bare Cu(111) following fluorine adsorption, 9.1 × 10¹⁴ cm⁻² F added, reaction HF(g) → F(surface) + 1/2 H2(g), A = 0.66 nm² per surface cell | RPBE//r²SCAN+rVV10 (remark: r2SCAN+rVV10 missed its lab check) | mean differential reaction energy over the range from zero to this coverage 0.35 eV
surface-hydroxylated m-ZrO2(-111) having 4.5 bridging hydroxyls (OH) per nm² and then taking up 6.0 HF/nm², reaction HF(g) → HF(surface, split or whole), A = 1.33 nm² per surface cell | RPBE//r²SCAN+rVV10 (remark: not checked against measurements; a rebuilt layer, which a real surface needn't reach) | mean differential reaction energy over the range from zero to this coverage -0.97 eV | average reaction energy from 4.5 per nm² to this coverage -0.21 eV
initially clean bixbyite In2O3(111) with 1.7 O atoms per nm² each replaced by 2 Br, reaction O(surface) + Br2(g) → 2 Br(surface) + 1/2 O2(g), A = 1.78 nm² per surface cell | RPBE//r²SCAN+rVV10 (remark: not checked against measurements) | mean differential reaction energy over the range from zero to this coverage -0.88 eV
initially bare a-InGaZnO4 with 6.0 HCl adsorbed per nm², reaction HCl(g) → HCl(surface, split or whole), A = 1.16 nm² per surface cell | RPBE//r²SCAN+rVV10 (remark: not checked against measurements; a rebuilt layer, which a real surface needn't reach; one patch of a glass that a learned potential made) | mean differential reaction energy over the range from zero to this coverage -1.22 eV | average reaction energy from 3.4 per nm² to this coverage -0.82 eV
bare Ir(111) following iodine adsorption, 1.3 × 10¹⁴ cm⁻² I added, reaction I(g) → I(surface), A = 0.76 nm² per surface cell | rev-vdW-DF2//r²SCAN+rVV10 (remark: r2SCAN+rVV10 missed its lab check) | mean differential reaction energy over the range from zero to this coverage -3.10 eV
hydroxylated β-Ga2O3(010) (starting terminal/bridging OH = 5.8/5.8 nm⁻²) with F substituting for OH at a coverage of 8.7 F nm⁻², reaction OH(surface) + 1/2 F2(g) → F(surface) + 1/2 O2(g) + 1/2 H2(g), A = 1.37 nm² per surface cell | HSE06//r²SCAN+rVV10 (remark: not checked against measurements; a rebuilt layer, which a real surface needn't reach) | mean differential reaction energy over the range from zero to this coverage -0.57 eV
initially bare a-Al2O3 with 14.4 HCl adsorbed per nm², reaction HCl(g) → HCl(surface, split or whole), A = 1.11 nm² per surface cell | rev-vdW-DF2//r²SCAN+rVV10 (remark: not checked against measurements; a rebuilt layer, which a real surface needn't reach; one patch of a glass that a learned potential made) | mean differential reaction energy over the range from zero to this coverage -0.77 eV | average reaction energy from 9.9 per nm² to this coverage -0.24 eV
initially bare bixbyite Y2O3(111) surface at an adsorbed HCl coverage of 1.5 nm⁻², reaction HCl(g) → HCl(surface, split or whole), A = 1.94 nm² per surface cell | RPA@PBEsol//r²SCAN+rVV10 (remark: not checked against measurements) | mean differential reaction energy over the range from zero to this coverage -3.23 eV
clean TiN(100) surface after uptake of 16.8 F atoms/nm², reaction HF(g) → F(surface) + 1/2 H2(g), A = 0.71 nm² per surface cell | RPBE//r²SCAN+rVV10 (remark: not checked against measurements; a rebuilt layer, which a real surface needn't reach; the slab may be too thin) | mean differential reaction energy over the range from zero to this coverage -0.88 eV
initially bare Si(100), with buckled dimers (p(2×2)), after adsorbing 1.7 F per nm², reaction F(g) → F(surface), 1.18 nm² cell | RPBE//r²SCAN+rVV10 (remark: r2SCAN+rVV10 missed its lab check on metals) | mean differential reaction energy over the range from zero to this coverage -5.35 eV
hydroxylated rutile SnO2(110), with 4.7 terminal OH and 4.7 bridging OH per nm², after replacing 0.8 OH per nm² by F, reaction OH(surface) + 1/2 F2(g) → F(surface) + 1/2 O2(g) + 1/2 H2(g), A = 1.29 nm² per surface cell | rev-vdW-DF2//r²SCAN+rVV10 (remark: not checked against measurements; sensitive to the slab's thickness) | mean differential reaction energy over the range from zero to this coverage -0.48 eV
bare W(110) following oxygen adsorption, 3.5 × 10¹⁴ cm⁻² O added, reaction H2O(g) → O(surface) + H2(g), A = 0.85 nm² per surface cell | rev-vdW-DF2//r²SCAN+rVV10 (remark: r2SCAN+rVV10 missed its lab check) | mean differential reaction energy over the range from zero to this coverage -1.97 eV